Calculated properties

## HfO2:Sc (6.25 cat%) in the monoclinic P21/c phase with compensating V_O on 1.56% of sites, stress-free, one quasi-random Hf30Sc2O63 cell
r2SCAN+rVV10 results
β: 99.3 deg
cell volume divided by the number of cation sites: 34.26 Å3

## bare (110) face of tungsten, tetrakis(ethylmethylamido)hafnium adsorbed on a full inhibitor layer of acetic acid (bound by AcOH → C2H3O2* + ½ H2; 7.4 per nm²), less one molecule per cell,, 1.48 nm² cell
r2SCAN+rVV10 results
shortest H···H distance between the molecule and an inhibitor: 2.13 Å
vertical position of the precursor's Hf atom relative to the topmost non-hydrogen atom of the unperturbed layer, positive above: 4.6 Å
net Bader charge of the adsorbed molecule: 0.01 e

## amorphous Si3N4 with 4.3 NH2 and 4.3 NH per nm², carrying the product of N-H* + Ru(C6H6)(chd) → N-Ru(C6H6)(chd·H)*, reaction Ru(C6H6)(chd·H)* + H2 → RuH(C6H6)* + chd·H2, 1.16 nm² cell
ωB97M-V//r2SCAN+rVV10 results
remark: not checked against measurements; a lower path may exist; a spin crossing wasn't calculated; its edge-sharing tetrahedra may be unusually reactive; one patch of a glass that a learned potential made; the precursor's own reaction is doubtful; the slab has a lower form
activation barrier from the adsorbed state: 0.47 eV
ΔE‡ relative to the separated reactants: 0.34 eV

## gaseous PCl2(NCO), name: dichloro(isocyanato)phosphine
ωB97M-V without VV10//ωB97X-D3(BJ) results
molecular dipole moment: 0.69 D

## otherwise clean Si(001)-2×1 with one Sb atom occupying the closest equivalent top site that is not bonded to the site, reaction Cl* + H* → HCl(g) (recombinative desorption) at the two atoms of one dimer (Si-Cl and Si-H), 2.36 nm² cell
r2SCAN+rVV10 results
remark: the saddle may be that of another motion
ZPE correction to Ea: -0.05 eV

## CH3C(CH2)NC(CH3)NC(CH2)CH3* -> CH3C(CH2)NC(CH3)NC(CH2)CH2* + H* on δ-Ni2Si(100) with Ni termination, in the b < a < c setting
harmonic transition-state theory on r2SCAN+rVV10//rev-vdW-DF2 results
remark: the same calculation in rev-vdW-DF2 missed its lab check on barriers
lg(k_fwd/s⁻¹) at 200 °C: 5.4
lg(k_fwd/s⁻¹) at 300 °C: 6.6
lg(k_fwd/s⁻¹) at 400 °C: 7.5
log10 of the backward rate constant in site⁻¹ s⁻¹ at 300 °C and unit coverages: 7.8

## clean AlN(10-10), surface Al atom (bonded to 3 N, and to F of the adsorbate; 0.1 Å above the adsorbate-free surface's top heavy atom; Al-N 1.88 to 1.95 Å, Al-adsorbate F 1.66 Å; one of 2 alike) beside reacted WF6 (split into F4W (on Al and N) and 2 × F (on Al)), coverage 1.08 per nm²
PBEsol ΔSCF on r2SCAN+rVV10 geometries results
remark: its lab check passed, but had no case like this; other products may be lower
binding energy offset of the aluminum 2p3/2 photoemission peak from the substrate's own peak: 0.57 eV

## the gas-phase dissociative electron attachment e⁻ + MoCl5(SMe) → MoCl5⁻ + SMe
r2SCAN-D4//ωB97X-D3(BJ) results
remark: not checked against measurements
thermochemical reaction threshold ΔE(0 K): -3.05 eV

## hydroxylated monoclinic HfO2(001) surface (7.6 bridging OH/nm²), N atom (in C6H18HfN3; bonded to 2 C and Hf; one of 2 alike) of the adsorbed product of the step O-H* + Hf(NMe2)4 → O-Hf(NMe2)3* + HNMe2, coverage 0.95 per nm²
PBEsol ΔSCF on r2SCAN+rVV10 geometries results
remark: not checked against measurements; the product may have lower forms
N 1s CLS vs. the N site with one Hf and 2 C as bonded neighbours in gas-phase TDMAHf: -0.54 eV

## gas-phase reaction Hf(OEt)4 + H2S → Hf(OEt)3(SH) + EtOH
r2SCAN-D4//PBE0-D3(BJ) results
remark: not checked against measurements
enthalpy of reaction at 298 K: 31.9 kJ/mol

## solid Ga(C7H11N2)(Me)2 (C7H11N2 has SMILES CN(C)Cc1ccc[n-]1), molecular crystal, space group P21/c, 4 formula units per primitive cell, hypothetical packing copied from the Al analogue
rev-vdW-DF2 results
d_avg(Ga–N): 2.049 Å
d_avg(Ga–C): 1.976 Å
shortest intermolecular d(C···H): 2.67 Å
shortest intermolecular H···H distance: 2.21 Å
shortest intermolecular C···C distance: 3.35 Å
shortest intermolecular d(Ga···C): 3.86 Å

## t-phase (P42/nmc) HfO2 with Y and Ce dopants on 6.25% and 3.12% of the cation sites and compensating vacancies on 1.56% of the O sublattice, stress-free, one quasi-random Hf29Y2CeO63 cell
HSE06 on r2SCAN+rVV10 geometries results
remark: not checked against measurements
calculated E_gap (counting any defect levels): 3.95 eV

## process HF + Ga(OH)2(AsH2)(H2O) → AsH3 + GaF(OH)2(H2O) in the aqueous phase, undissociated molecules at 1 mol/L in pure water, no explicit solvent
PBE0-D3(BJ)/SMD//B3LYP-D4 results
remark: checked against only a few measurements; the continuum hydrates HF too weakly
Gibbs free energy change for the reaction at 25 °C: -34.4 kJ/mol

## non-crystalline Ga2O3, reaction Ga-O + H2O → Ga-OH + H-O of one molecule with one Ga-O bond, at one 1.84 Å bond picked as typical, with the attacked Ga bonded to 4 O, and the leaving O to 3 Ga at angles of 114° and 114° to the bond
r2SCAN on r2SCAN+rVV10 geometries results
remark: the same calculation in r2SCAN+rVV10 missed its lab check on reaction energies; a learned potential made the glass; other bonds change too; the search is unsure in glasses with a metal; the attacked bond doesn't fully break
energy of the product minus that of the free molecule plus the empty glass: 0.05 eV

## ordered Hf0.5Zr0.5O2 (space group Pc, #7), pair made of aluminum on the hafnium site and fluorine on the oxygen site, an ordered alloy, in its lowest form at each charge
hybrid DFT (HSE06) results
remark: not checked against measurements
change in defect formation energy at -1.5% volumetric strain under hydrostatic deformation, charge state 0: -42 meV
change in defect formation energy at +1.5% volumetric strain under hydrostatic deformation, charge state 0: 23 meV
change in defect formation energy at -2% biaxial strain in the (001) plane for charge state 0: -146 meV
change in defect formation energy at +2% biaxial strain in the (001) plane for charge state 0: -16 meV
formation energy relative to the unstrained crystal at -1% strain under [100] uniaxial stress, defect charge 0: 22 meV
formation energy relative to the unstrained crystal at +1% strain under [100] uniaxial stress, defect charge 0: -38 meV

## model SiOCH: methylated a-SiO2, 2.8 Si-CH3 nm⁻², 1.4 OH nm⁻², reaction tBuCOOH → O2CtBu* + H* (by O-H scission, opening one of the surface's Si-O bonds; tBuCOOH = pivalic acid), 1.45 nm² cell
r2SCAN+rVV10 results
remark: this method missed its lab check on barriers; one patch of a glass that a learned potential made; the slab may have a lower form
activation barrier from the adsorbed state: 1.15 eV
ΔE‡ relative to the separated reactants: 0.25 eV

## vapor-phase conversion of WCl6 and SiH2Cl2 into WHCl5 and SiHCl3 by exchange of ligands
r2SCAN-D4//ωB97X-D3(BJ) results
remark: not checked against measurements
enthalpic barrier at 298 K from infinitely separated reactants along the singlet reaction path: 103.9 kJ/mol

## P substituting for Si at the coincidence interface of Si-terminated CoSi2(111) with N-terminated WC-type TaN(0001), one solute atom per 0.86 nm², matched at 7:12 surface cells, rotated by 10.9°, TaN strained by -2.2% and -2.2%
DFT (r2SCAN) results
remark: not checked against measurements; an idealized interface, with no sites tried inside the TaN; a lower structure may exist; the clean interface may be only metastable
E_seg,min (from a substitutional site in bulk CoSi2, negative if bound): -0.24 eV

## gaseous AlH2(CH3CH(CH3)O), 10 Pa in 100 Pa of N2
unimolecular rate theory on r2SCAN-D4//PBE0-D3(BJ) results
remark: the same calculation in ωB97M-V missed its lab check on main-group rates
log10 of the upper-bound overall first-order rate of one-step unimolecular decomposition in s⁻¹ at 100 °C: -6.4
log10 of the upper-bound overall first-order rate of one-step unimolecular decomposition in s⁻¹ at 200 °C: -2.1
log10 of the upper-bound overall first-order rate of one-step unimolecular decomposition in s⁻¹ at 300 °C: 0.9
log10 of the upper-bound overall first-order rate of one-step unimolecular decomposition in s⁻¹ at 400 °C: 3.0
lower bound on decomposition temperature T_dec, defined by a total one-step unimolecular rate of 0.01 s⁻¹: 205 °C

## gas-phase dissociative ionization e⁻ + Ni(MeCp)2 → Ni(MeCp) + MeCp⁺ + 2 e⁻
PBE0-D3(BJ)//ωB97X-D3(BJ) results
remark: not checked against measurements; a ground state's spin is unsure
thermochemical reaction threshold ΔE(0 K): 11.40 eV

## interstitial nitrogen in a stack of amorphous Al2O3 sandwiched between Mo(110) electrodes, 1.3 Å from the electrode's outer plane at interface 1, 8.9×10¹³ per cm²
DFT (PBEsol) results
remark: one site in one model; not checked against measurements
E^f at EF of the metal electrode, vs. N2 molecules: -1.80 eV

## gas-phase reaction Si(NEt2)4 + H2O → Si(NEt2)3(OH) + HNEt2
PBE0-D3(BJ) results
remark: not checked against measurements
enthalpy of reaction at 298 K: -45.7 kJ/mol
ΔS of reaction at T = 298 K and p = 1 bar: 83 J/(mol K)

## tetragonal (P42/nmc) phase of Hf0.5Zr0.5O2 doped with Ca on 6.25% of cation sites, with 3.12% of the O sites vacant for charge compensation, clamped to the polar phase's (001) plane at -2% biaxial strain, in its own lowest orientation, one quasi-random Hf15Zr15Ca2O62 cell
r2SCAN+rVV10 results
remark: the tetragonal cell is distorted, and is tetragonal only on average
effective coordination number of calcium: 6.7
mean bond distance of Ca to its bonded neighbours: 2.349 Å
effective coordination number of hafnium: 6.6
mean bond distance of Hf to its bonded neighbours: 2.119 Å
effective coordination number of zirconium: 6.8
mean bond distance of Zr to its bonded neighbours: 2.148 Å

## Si + Hg system (two neutral atoms in free space), lowest electronic state found, relative to the separate atoms
scalar-relativistic PBE0 results
remark: not checked against measurements
interaction energy at a separation of 1.2 Å: 54.53 eV
interaction energy at a separation of 1.3 Å: 35.44 eV
interaction energy at a separation of 1.4 Å: 23.09 eV
interaction energy at a separation of 1.5 Å: 14.95 eV
interaction energy at a separation of 1.6 Å: 9.517 eV
interaction energy at a separation of 1.8 Å: 3.443 eV

## Σ25(710)[001] symmetric tilt GB in fcc Rh
RPBE results
remark: not checked against measurements
W_sep: 3.09 J/m2

## anion dissociation (WCl5(NH2)⁻ → WCl4(NH2) + Cl⁻, gas phase)
ωB97M-V//ωB97X-D3(BJ) results
remark: not checked against measurements; far from the other functionals
dissociation energy D_0: 2.15 eV

## Al2O3(0001) (α phase, clean surface), etch step *Al + *OH + HBr(g) → *Al-Br + H2O(g) (HBr turning OH into H2O; once the site has reacted with 1 HBr), 1.37 nm² cell
transition-state theory on r2SCAN+rVV10 results
remark: not checked against measurements; the barrier may be largely the molecule's release from another site; the products lie above the transition state
log₁₀[r(1 Torr, 600 °C)/s⁻¹] for reaction from the gas phase (r per free site): 3.9
log10 of the rate constant in s⁻¹ for reaction from the adsorbed state at 25 °C: 1.3
log10 of the rate constant in s⁻¹ for reaction from the adsorbed state at 250 °C: 6.2
log10 of the rate constant in s⁻¹ for reaction from the adsorbed state at 600 °C: 8.8

## adsorbate-free TiN(100) paired with non-crystalline SiO2 bearing 4.1 OH per square nanometre, initial uptake of RuO4 after the inhibitor butylphosphonic acid (100 Pa; a layer with a one-molecule gap in each cell wherever it stays), precursor at 10 Pa
transition-state theory on optB88-vdW//r2SCAN+rVV10 (no better than guessing on published processes) results
remark: r2SCAN+rVV10 missed its lab check on sticking probabilities; first steps on ideal surfaces, not a film's selectivity; one patch of a glass that a learned potential made; the slab has a lower form; this approach missed its lab check on selectivity; uptake on TiN(100) is rough
log₁₀ of the uptake-rate ratio of TiN(100) to SiO2 at 150 °C: 7.7
log₁₀ of the uptake-rate ratio of TiN(100) to SiO2 at 250 °C: 6.9
log₁₀ of the uptake-rate ratio of TiN(100) to SiO2 at 350 °C: 6.8

## an O vacancy with added N near the interface of amorphous Al2O3 on amorphous InGaZnO4, 0.7 Å into the amorphous InGaZnO4 from interface 2
hybrid DFT (HSE06) results
remark: one site in one model
M_tot (spin) for charge state +2: 1 μ_B
N–O bond length, the shortest bond of the N atom, in charge state +2: 1.327 Å
intrinsic atomic orbital charge, N atom, q = +2: -0.26 e
maximum Hirshfeld spin moment on a single atom (N), charge state +2: 0.61 μ_B

## InGaZnO4 (IGZO) (space group P2/m, #10), tungsten on the indium site, with its cations ordered, in its lowest form at each charge
hybrid DFT (HSE06) results
remark: not checked against measurements
ΔV_rel (q = +1, EF = EV): -0.5 Å3
ΔV_rel (q = +1, EF = EC): 3.2 Å3

## the gas-phase dissociative electron attachment e⁻ + Hf(O)H → HfO + H⁻
r2SCAN-D4//ωB97X-D3(BJ) results
remark: not checked against measurements
thermochemical reaction threshold ΔE(0 K): 1.99 eV

## bare W(110) versus amorphous Si3N4 with surface densities of 4.3 nm⁻² NH2 and 4.3 nm⁻² NH, initial uptake of bis(cyclopentadienyl)dimethylhafnium after the inhibitor (dimethylamino)trimethylsilane (100 Pa; a full layer wherever it stays), precursor at 10 Pa
transition-state theory on optB88-vdW//r2SCAN+rVV10 (no better than guessing on published processes) results
remark: r2SCAN+rVV10 missed its lab check on sticking probabilities; first steps on ideal surfaces, not a film's selectivity; one patch of a glass that a learned potential made; the slab has a lower form; this approach missed its lab check on selectivity; uptake on W(110) is rough
lg of the substrate-to-substrate uptake rate ratio, W(110) divided by Si3N4, T = 150 °C: -12.1